{"formula": "InGaZnO4 in a low-density amorphous state at 4.75 g/cm³", "case": "Ga atom (bonded to 4 O at 1.81 to 1.95 Å) (the higher in coupling of 2 such), undefected host, quenched structure no. 4", "xc": "r2SCAN", "remark": "such values missed their lab check; a learned potential made the glass", "quadrupole coupling C_Q of ⁷¹Ga [MHz]": 24.1, "field-gradient asymmetry η": 0.80}